DFT results

Q: What does HSE give for a Sc_Y center in YB6 (yttrium hexaboride) in Pm-3m (site fraction 1/4)?
A: The density of states within about 0.4 eV of the Fermi level is 0.115 states/eV per atom.

Q: What does r2SCAN+D3(BJ)+SOC give for a Sn_i^{0} center in Sn3HfS7Se in R3m (24-atom supercell, referenced to the pure elements) (remark: doubtful: it includes the strain energy of another functional's geometry)?
A: The formation energy is -0.1 eV.

Task: estimate the r²SCAN result for Co6PdMn in P-6m2.
Answer: calculated band gap 0.0 eV

Q: What does MN15 give for BaMg2S3 in Immm?
A: The calculated widest gap near the Fermi level is 4.198 eV and the calculated gap between filled and empty levels is 4.198 eV.

Task: estimate the rev-vdW-DF2 result for a (11-20) slab of RhCsSe2 in P-3m1 (9.7 Å thick layer).
Answer: electron affinity 2.9 eV

Task: estimate the GGA-PBEsol result for a (11-20) slab of Cu6NiCo in R3m (5.0 Å thick layer).
Answer: work function 4.5 eV

Q: What does GGA-PBEsol give for a film, in (010) orientation, of Co5Fe (approximately 10 Å thick, with Pt on the outermost Co sites)?
A: The density of states within about 0.2 eV of the Fermi level is 1.070 states/eV per atom, the spin polarisation near the Fermi level is -50.20 % and the largest spin moment on one atom is 2.764 μB.

Task: estimate the MACE-MPA-0 (machine-learned potential) result for a V_Sr^{0} center in NbSrO3 in R-3c (40-atom supercell, referenced to the pure elements).
Answer: formation energy 2.2 eV

Task: estimate the HSE result for a (100) slab of ScTaO4 (scandium tantalate) in Pmn2_1 (3.9 Å thick layer).
Answer: ionization potential 8.7 eV

Q: What does GGA-PBEsol give for a Ge_Sb center in SbFeO2F2 in C2/c (site fraction 1/6)?
A: The substitution energy is 0.7 eV.

Task: estimate the GGA-PBEsol result for a V_N^{0} center (next to 1 Nb and 5 W) in WNbCN in Cm (calculated in a cell of 24 atoms).
Answer: density of states within about 0.4 eV of the Fermi level 0.339 states/eV per atom

Task: estimate the GGA-PBEsol result for a Vac_F^{0} center in VScF6 in Fm-3m (32-atom supercell, referenced to the pure elements).
Answer: formation energy 5.2 eV